First-principles data

[CCSD(T)//ωB97X-D3(BJ)] gas-phase dissociative ionization e⁻ + BHMeCl → BHCl⁺ + CH3 + 2 e⁻ (remark: not checked against measurements): thermochemical threshold energy at 0 K = 12.01 eV
[CCSD(T)//ωB97X-D3(BJ)] gas-phase dissociative attachment (e + SnH2(C2H4) → C2H4 + SnH2⁻) (remark: not checked against measurements): thermochemical threshold energy at 0 K = -0.67 eV
[B2GP-PLYP-D3(BJ)//ωB97X-D3(BJ)] gas-phase dissociative electron attachment e⁻ + CF3OCF=CF2 → CF3O⁻ + C2F3, parent molecule: perfluoro(methyl vinyl ether) (remark: not checked against measurements): thermochemical threshold energy at 0 K = 0.25 eV
[ωB97M-V//ωB97X-D3(BJ)] gas-phase dissociative electron attachment e⁻ + AlMeBr2 → AlBr2 + CH3⁻ (remark: not checked against measurements): thermochemical threshold energy at 0 K = 3.53 eV
[PBE0-D3(BJ)//ωB97X-D3(BJ)] the gas-phase dissociative electron attachment e⁻ + Ge(vinyl) → Ge⁻ + C2H3 (remark: not checked against measurements): thermochemical threshold energy at 0 K = 1.70 eV
[B2GP-PLYP-D3(BJ)//ωB97X-D3(BJ)] gas-phase dissociative electron attachment e⁻ + nPrCHO → CH3CH2CH2CO⁻ + H, parent molecule: butanal (remark: not checked against measurements): thermochemical threshold energy at 0 K = 3.36 eV
[ωB97M-V//ωB97X-D3(BJ)] the gas-phase dissociative electron attachment e⁻ + WF5(OtBu) → WF4(OtBu) + F⁻ (remark: not checked against measurements): thermochemical threshold energy at 0 K = 1.60 eV
[B2GP-PLYP-D3(BJ)//ωB97X-D3(BJ)] fragmentation of gaseous MoF5(SH) into MoF5 and SH⁻ upon electron capture (remark: not checked against measurements): thermochemical threshold energy at 0 K = -0.71 eV
[r2SCAN-D4//ωB97X-D3(BJ)] Fe(CO)4⁺ + NH3 + 2e⁻ channel in electron ionization of gas-phase Fe(CO)4(NH3) (remark: not checked against measurements; the double hybrid and the other functionals disagree; a ground state's spin is unsure): thermochemical threshold energy at 0 K = 8.88 eV
[PBE0-D3(BJ)//ωB97X-D3(BJ)] gas-phase negative ion formation via e⁻ + NbO2 → NbO + O⁻ (remark: not checked against measurements): thermochemical threshold energy at 0 K = 4.90 eV
[CCSD(T)//ωB97X-D3(BJ)] gas-phase dissociative ionization e⁻ + HfCp(NH2) → Hf(NH2)⁺ + Cp + 2 e⁻ (remark: not checked against measurements): thermochemical threshold energy at 0 K = 10.61 eV
[r2SCAN-D4//ωB97X-D3(BJ)] polar dissociation of an isolated ZrCl3(NCO) molecule to ZrCl2(NCO)⁺ and Cl⁻ by electron impact (remark: not checked against measurements): thermochemical threshold energy at 0 K = 8.96 eV
[B2GP-PLYP-D3(BJ)//ωB97X-D3(BJ)] gas-phase dissociative ionization e⁻ + Sn(SiMe3)Cl3 → SnCl3 + SiMe3⁺ + 2 e⁻ (remark: not checked against measurements): thermochemical threshold energy at 0 K = 9.35 eV
[ωB97M-V//ωB97X-D3(BJ)] electron-impact fragmentation of Mo(C6H6)(CO)3 gas into the anion Mo(C6H6)(CO)2⁻ and the cation CO⁺ (remark: not checked against measurements): thermochemical threshold energy at 0 K = 15.23 eV
[PBE0-D3(BJ)//ωB97X-D3(BJ)] the gas-phase dissociative electron attachment e⁻ + BBrI → BI⁻ + Br (remark: not checked against measurements): thermochemical threshold energy at 0 K = 2.51 eV
[B2GP-PLYP-D3(BJ)//ωB97X-D3(BJ)] gas-phase ion-pair formation e⁻ + WCpH2 → WCpH⁺ + H⁻ + e⁻ (remark: not checked against measurements; a ground state's spin is unsure): thermochemical threshold energy at 0 K = 8.69 eV
[B2GP-PLYP-D3(BJ)//ωB97X-D3(BJ)] gas-phase dissociative electron attachment e⁻ + WCl5(SMe2) → WCl5⁻ + Me2S (remark: not checked against measurements): thermochemical threshold energy at 0 K = -2.14 eV
[PBE0-D3(BJ)//ωB97X-D3(BJ)] gas-phase ion-pair formation e⁻ + YCl2(NEtMe) → YCl2⁻ + NEtMe⁺ (rearranged) + e⁻ (remark: not checked against measurements): thermochemical threshold energy at 0 K = 7.58 eV
[ωB97M-V//ωB97X-D3(BJ)] gas-phase dissociative attachment (e + W(CO)2(NO) → CO + W(CO)(NO)⁻) (remark: not checked against measurements; spin-contaminated): thermochemical threshold energy at 0 K = 0.04 eV
[ωB97M-V//ωB97X-D3(BJ)] gas-phase negative-ion formation process RuS + e⁻ → S + Ru⁻ (remark: not checked against measurements; an atom's spin-orbit lowering may be too small): thermochemical threshold energy at 0 K = 2.98 eV
[CCSD(T)//ωB97X-D3(BJ)] gas-phase dissociative attachment (e + Zr(OH)3 → OH + Zr(OH)2⁻) (remark: not checked against measurements): thermochemical threshold energy at 0 K = 5.06 eV
[PBE0-D3(BJ)//ωB97X-D3(BJ)] the gas-phase dissociative ionization e⁻ + pyrimidine → C4H3N2⁺ (SMILES [c]1cncnc1) + H + 2 e⁻: thermochemical threshold energy at 0 K = 13.69 eV
[r2SCAN-D4//ωB97X-D3(BJ)] NH2⁻ formation from gaseous AlCl(NH2) by electron-induced ion-pair dissociation, leaving AlCl⁺ (remark: not checked against measurements): thermochemical threshold energy at 0 K = 11.09 eV
[B2GP-PLYP-D3(BJ)//ωB97X-D3(BJ)] the gas-phase ion-pair formation e⁻ + Ru(EtCp)Me(CO) → RuMe(CO)⁺ + EtCp⁻ + e⁻ (remark: not checked against measurements): thermochemical threshold energy at 0 K = 10.01 eV